Simulation summary

At the PBEsol level, ordered PbS0.75Se0.25 [P2_1/m, monoclinic] (remark: without LO-TO splitting) shows an ω_max(Γ) of 219 cm-1.

At the LDA level, Sb incorporated on the Cd sublattice (site 2 of 6) in ordered Cd0.75Zn0.25S0.75Te0.25 [P1, triclinic] (1 out of 12) (remark: doubtful: it includes the strain energy of another functional's geometry) shows a substitution energy of 2.0 eV.